Simulation summary

r2SCAN gives Pb at the Ge position (Pb_Ge) in IrPdGe [P4/nmm] (1 in 8) a substitution energy of 1.57 eV.
PBE gives Sc at the Y position (Sc_Y) in YB2C2 [P4/mbm] (1 in 8) a substitution energy of 0.53 eV.
PBEsol gives Cd at the Ga position (Cd_Ga) (site 2 of 4) in Ga6P5N [Cm] (1 in 18) a substitution energy of 0.94 eV.
PET-OMat-S (machine-learned potential) predicts that Si at the Al position (Si_Al) (site 2 of 4) in Al4HfZrC5 [Cm] (1 in 12) has a substitution energy of -0.96 eV.
PBEsol gives Mo at the W position (Mo_W) in WGeSi [I4mm] (1 in 9) a substitution energy of -0.58 eV.
PET-OMat-S (machine-learned potential) gives Ga substituting for Zn (site 1 of 2) in Zn2HfSnO6 [R3] (1 in 8) a substitution energy of -0.18 eV.
PBEsol gives P at the Sb position (P_Sb) (site 5 of 5) in Ga4Al4As3Sb5 [P1] (1 in 10) (remark: doubtful: it includes the strain energy of another functional's geometry) a substitution energy of -0.75 eV.
RPBE predicts that Cu substituting for W in W [Im-3m] (1 in 32) (remark: doubtful: it includes the strain energy of another functional's geometry) has a substitution energy of 1.48 eV.
PBE predicts that Pb substituting for Ga in InGaPAs [P-4m2] (under +1.5% of biaxial strain in the (001) plane (on the ordered crystal's own axes), 1 in 8) (remark: doubtful: it includes the strain energy of another functional's geometry) has a substitution energy of 1.57 eV.
SevenNet-l3i5 (machine-learned potential) predicts that Au substituting for Ru in ZrRuP [P31m] (1 in 9) has a substitution energy of 1.50 eV.
PET-MAD-S 1.6 (machine-learned potential) gives Sn at the Al position (Sn_Al) in RuCuAl2 [P4/mmm] (1 in 16) a substitution energy of 1.66 eV.
r2SCAN+D3(BJ) predicts that P at the Si position (P_Si) in Si4C3Ge [P-43m] (1 in 32) (remark: doubtful) has a substitution energy of 0.39 eV.
PBE gives F at the O position (F_O) (site 3 of 4) in ZrHf3O8 [P2/m] (1 in 16) a substitution energy of 1.16 eV.
PET-MAD-S 1.6 (machine-learned potential) gives I at the Se position (I_Se) in Pt2S2SeTe [Pm] (1 in 4) (remark: doubtful: it includes the strain energy of another functional's geometry) a substitution energy of 0.88 eV.
PET-OMat-S (machine-learned potential) gives Si at the Al position (Si_Al) in Fe3Al [Fm-3m] (1 in 8) a substitution energy of -0.53 eV.
PBEsol predicts that V substituting for Nb in NbSi2 [P3112] (1 in 9) has a substitution energy of 0.45 eV.
PET-OMat-S+D3(BJ) (machine-learned potential) gives Al at the Zn position (Al_Zn) (site 3 of 3) in Zn3In2S6 [P3m1] (1 in 9) a substitution energy of 0.34 eV.
PBEsol gives N at the C position (N_C) in Ti2CO [R-3m] (1 in 7) a substitution energy of -1.83 eV.
LDA predicts that Sb at the Se position (Sb_Se) in Cd2SeTe [P3m1] (1 in 9) has a substitution energy of 1.76 eV.
PET-MAD-S 1.6 (machine-learned potential) predicts that K at the Na position (K_Na) in NaMo3Se3 [P63/m] (1 in 4) has a substitution energy of -0.48 eV.
r2SCAN predicts that O at the C position (O_C) in Ta3Nb3C2B4 [P-3m1] (1 in 6) has a substitution energy of -3.15 eV.
PET-OMat-S (machine-learned potential) gives Zr at the Nb position (Zr_Nb) in A15 Nb3Ir (1 in 24) a substitution energy of 0.04 eV.
MACE-MPA-0 (machine-learned potential) predicts that Mo at the W position (Mo_W) in tetragonal WSi2 (under -0.5% of biaxial strain in the (001) plane, 1 in 9) has a substitution energy of -0.43 eV.
PBEsol predicts that Sn at the Sb position (Sn_Sb) in Al2PSb [P-4m2] (1 in 8) (remark: doubtful: it includes the strain energy of another functional's geometry) has a substitution energy of 1.19 eV.
PBEsol predicts that Ge at the Si position (Ge_Si) (site 6 of 7) in SnSi5 [Fmm2] (1 in 30) has a substitution energy of 0.01 eV.
vdW-DF predicts that Zn at the Li position (Zn_Li) (next to 1 Bi, 10 Li and 3 Sb) in Li6SbBi [R-3m] (under -0.5% of biaxial strain in the (0001) plane ({111} on the underlying cubic axes), 1 in 24) (remark: doubtful) has a substitution energy of 1.65 eV.
r2SCAN gives P at the Si position (P_Si) (next to 2 C) in Si3C [P-4m2] (1 in 24) (remark: doubtful: it includes the strain energy of another functional's geometry) a substitution energy of 0.66 eV.
PBEsol gives Cd at the Li position (Cd_Li) in Li2O [R-3m] (under +1.6% of biaxial strain in the (111) plane, 1 in 16) a substitution energy of 4.87 eV.
AM05 predicts that O substituting for N (3-fold site) in Sr6GaN5 [P63/mcm] (1 in 10) (remark: doubtful: it includes the strain energy of another functional's geometry) has a substitution energy of -2.55 eV.
LDA gives Cd at the In position (Cd_In) (next to 1 Ga, 2 S and 1 Se) in In2Ga2S3Se [Pm] (1 in 8) (remark: doubtful: it includes the strain energy of another functional's geometry) a substitution energy of 2.02 eV.
PBEsol gives F at the O position (F_O) in Cu2O [P42/nnm] (under +0.8% of biaxial strain in the (001) plane, 1 in 8) a substitution energy of 1.46 eV.
PBEsol gives Ni substituting for Co in CoP [Pnma] (1 in 16) a substitution energy of 0.59 eV.